DFT results

30 nm of Ge with 2×10¹⁹ cm⁻³ P on 1×10¹⁷ cm⁻³ Ga, after 200 s at 600 °C / VASP (PBE) / active dopant concentration at zero depth: 1.98 10¹⁹ cm⁻³
32 nm of Si with 1×10²¹ cm⁻³ P on 1×10¹⁸ cm⁻³ B, after 0.007 s at 1250 °C / r²SCAN solubility by mass action in a pair-diffusion simulation / active dopant concentration at zero depth: 33.8 10¹⁹ cm⁻³